Ga_Al near the a-Al₂O₃/a-InGaZnO₄ interface, 5.1 Å into the amorphous Al2O3 from interface 1, at a site bonded to 5 O; HSE06 (remark: one site in one model; shallow levels aren't counted); stable charge q between the valence and conduction band edges of a-InGaZnO₄ 0.00 e
O vacancy with added H near the amorphous HfO₂/amorphous InGaZnO₄ interface, 1.1 Å into the amorphous HfO2 from interface 1; HSE06 (remark: one site in one model; shallow levels aren't counted; the passivant doesn't stay bonded at the defect; a nearby site is lower; a lower state of another sort isn't counted; includes a wider rearrangement of the stack); stable charge q between the valence and conduction band edges of a-InGaZnO₄ 3 e
O vacancy with added F near the amorphous SiO₂/amorphous InGaZnO₄ interface, 6.3 Å into the amorphous InGaZnO4 from interface 2; r2SCAN (remark: one site in one model; shallow levels aren't counted); stable charge q between the valence and conduction band edges of a-InGaZnO₄ 1 e